{"formula": "Tl2PbIn2Br6", "sg": "C2/m", "xc": "r2SCAN+rVV10", "hole mass 16° off the bc-plane normal [m0]": 0.40, "m_h at 16° to [001] [m0]": 0.62, "hole eff. mass (b direction) [m0]": 1.3}
{"formula": "BaCaSi", "sg": "P4/nmm", "xc": "r2SCAN meta-GGA", "hole effective mass m_h* in the (001) plane [m0]": 0.80, "c-axis hole mass m_h,c [m0]": 2.2}
{"formula": "La3SiO2N3", "sg": "Fmm2", "xc": "r2SCAN meta-GGA", "hole eff. mass (b direction) [m0]": 0.70, "hole mass along the a-axis [m0]": 0.81, "c-axis hole mass m_h,c [m0]": 3.5}
{"formula": "Tl2CaMgCl6", "sg": "C2/m", "xc": "r2SCAN+rVV10", "hole eff. mass (b direction) [m0]": 1.9, "hole mass 17° off the bc-plane normal [m0]": 2.6, "m_h at 17° to [001] [m0]": 4.4}
{"formula": "C5H7N3O4", "sg": "P-1", "xc": "r2SCAN+rVV10", "effective hole mass m_h parallel to [101] [m0]": 15, "hole mass m_h at 15 degrees from [1−1−1] [m0]": 22}
{"formula": "K3Sc2PuS6", "sg": "C2/m", "xc": "r2SCAN meta-GGA", "hole mass along the a-axis [m0]": 25}
{"formula": "Rb3Nd2SmTe6", "sg": "C2/m", "xc": "r2SCAN+rVV10", "hole eff. mass (b direction) [m0]": 0.39, "hole mass along the a-axis [m0]": 0.39, "out-of-plane hole effective mass (⊥ ab) [m0]": 2.3}
{"formula": "RaTe2", "sg": "I4/mcm", "xc": "r2SCAN+rVV10", "hole effective mass m_h* in the (001) plane [m0]": 0.34, "c-axis hole mass m_h,c [m0]": 2.5}
{"formula": "C8H5N4NaO4", "sg": "P-1", "xc": "r2SCAN+rVV10", "m_h at 16° to [100] [m0]": 8.1, "hole mass m_h at 8 degrees from [101] [m0]": 40}
{"formula": "Fr6Co2O5", "sg": "Cm", "xc": "r2SCAN+U+rVV10", "m_h at 5° to [001] [m0]": 40}
{"formula": "Ba4Ga2O7", "sg": "P2_1/c", "xc": "r2SCAN meta-GGA", "hole mass m_h at 25 degrees from [10−1] [m0]": 4.7, "hole eff. mass (b direction) [m0]": 9.6, "hole mass m_h at 21 degrees from [101] [m0]": 17}
{"formula": "gallium tantalate", "sg": "C2/m", "xc": "r2SCAN meta-GGA", "hole eff. mass (b direction) [m0]": 1.5, "hole effective mass at 21° from the c* axis [m0]": 10, "hole mass m_h at 2 degrees from [10−1] [m0]": 16}
{"formula": "Li2Ni2PdO6", "sg": "C2/m", "xc": "r2SCAN+U", "hole eff. mass (b direction) [m0]": 2.9, "hole mass m_h at 15 degrees from [10−1] [m0]": 3.1, "hole mass m_h at 15 degrees from [101] [m0]": 5.9}
{"formula": "AgCuNiF6", "sg": "P-31c", "xc": "r2SCAN+U", "hole effective mass m_h* in the (001) plane [m0]": 7.3, "c-axis hole mass m_h,c [m0]": 3.4}
{"formula": "gallium(III) arsenide", "sg": "P4_2/mnm", "xc": "r2SCAN+rVV10", "hole effective mass m_h* in the (001) plane [m0]": 0.41, "c-axis hole mass m_h,c [m0]": 0.86, "measured": "GaAs (zinc blende, F-43m): hole mass = 0.5 m_e; GaAs (zincblende, F-43m): hole mass = 0.45 m_e"}
{"formula": "hcp krypton", "xc": "r2SCAN+rVV10", "hole effective mass m_h* in the (001) plane [m0]": 5.3, "c-axis hole mass m_h,c [m0]": 4.8}